DFT results

Within rev-vdW-DF2, the reaction Mo(CH2CHCHCH2)3* + O* → Mo(CH2CHCHCH2)2(CH2CHCCH2)* + OH* on Mo(110) (remark: this method missed its lab check; the barrier may be far too high, as the path may not begin at the reactant's lowest pose) is found to have a barrier height from the separately adsorbed reactants of 2.41 eV. Within r²SCAN+rVV10, the band of the rock of CH3 bonded to N (mixed with the antisymmetric deformation of CH3 bonded to N; the highest in wavenumber of 3 such; 2 modes per cell) at the reacting site after the step O-Mo(NMe2)3* → O-MoH(NMe2)2* + MeN=CH2 (earlier: Mo(NMe2)4 binds at O-H and loses NMe2 as HNMe2) on low-cristobalite SiO2(101) (single-silanol coverage: 4.9 nm⁻²) (lateral cell size 1.6 nm²) (remark: such values missed their lab check in r2SCAN+rVV10; the product may have lower forms) is found to have an intensity-weighted harmonic frequency ΣI_iω_i/ΣI_i of 1277 cm^-1.